Calculated properties

Task: estimate the r2SCAN+rVV10 with HSE06 band edges result for cubic Cs2TeBr6(100) grown on tetragonal SrO2(001).
Answer: valence band offset (film relative to the substrate) 0.434 eV and conduction band offset (film relative to the substrate) -1.83 eV

Task: estimate the r2SCAN+rVV10 with HSE06 band edges result for orthorhombic BaSiO3(001) grown on hexagonal MoSe2(0001).
Answer: valence band offset (film relative to the substrate) -1.39 eV and conduction band offset (film relative to the substrate) 3.67 eV

Task: estimate the r2SCAN+rVV10 with HSE06 band edges result for hexagonal K3Bi(10-11) grown on monoclinic Ga2O3(100).
Answer: valence band offset (film relative to the substrate) 3.90 eV and conduction band offset (film relative to the substrate) -0.0968 eV

Task: estimate the r2SCAN+rVV10 with HSE06 band edges result for cubic BeS(100) grown on tetragonal BaTe2(112), coincidence cell 3.
Answer: valence band offset (film relative to the substrate) -1.55 eV and conduction band offset (film relative to the substrate) 1.45 eV

Task: estimate the r2SCAN+rVV10 with HSE06 band edges result for rhombohedral Ba2NF(10-14) grown on hexagonal MoSe2(0001).
Answer: valence band offset (film relative to the substrate) 0.550 eV and conduction band offset (film relative to the substrate) 0.987 eV

Task: estimate the r2SCAN+rVV10 with HSE06 band edges result for cubic TiPtGe(110) grown on cubic IrP3(110).
Answer: valence band offset (film relative to the substrate) -0.668 eV and conduction band offset (film relative to the substrate) 0.141 eV

Q: What does r2SCAN+rVV10 with HSE06 band edges give for Pnma GdAlO3(100) on Fm-3m GeTe(110) (remark: 4f levels left out)?
A: The valence band offset (film relative to the substrate) is -4.12 eV and the conduction band offset (film relative to the substrate) is 2.43 eV.

Task: estimate the r2SCAN+rVV10 with HSE06 band edges result for rhombohedral Al2O3(0001) grown on triclinic In4Sn3O12(001).
Answer: valence band offset (film relative to the substrate) 1.63 eV and conduction band offset (film relative to the substrate) 7.05 eV

Task: estimate the r2SCAN+rVV10 with HSE06 band edges result for half-Heusler NdPdBi(100) grown on tetragonal BPO4(100) (remark: 4f levels left out).
Answer: valence band offset (film relative to the substrate) 6.18 eV and conduction band offset (film relative to the substrate) -3.25 eV

Task: estimate the r2SCAN+rVV10 with HSE06 band edges result for cubic YN(100) grown on cubic GaP(100).
Answer: valence band offset (film relative to the substrate) -0.511 eV and conduction band offset (film relative to the substrate) -1.66 eV

Task: estimate the r2SCAN+rVV10 with HSE06 band edges result for rhombohedral CuAlO2(01-12) grown on orthorhombic Ca2SnO4(111).
Answer: valence band offset (film relative to the substrate) 1.56 eV and conduction band offset (film relative to the substrate) 0.585 eV

Q: What does r2SCAN+rVV10 with HSE06 band edges give for orthorhombic ZrGeTe4(010) grown on cubic CeO2(110)?
A: The valence band offset (film relative to the substrate) is 1.76 eV and the conduction band offset (film relative to the substrate) is -1.08 eV.